Computed values

Within r2SCAN, Fe2CdS4 in #164 is found to have an E_form of -0.52 eV atom⁻¹.

Nb6MnO4 in #123 was studied in PBEsol, where its E_form equals -1.46 eV atom⁻¹.

Within r²SCAN+U, ScFeZn2O5 in #55 is found to have an E_form of -2.31 eV atom⁻¹.

Within r²SCAN+rVV10, C3HBN in #164 is found to have an E_form of -0.48 eV atom⁻¹.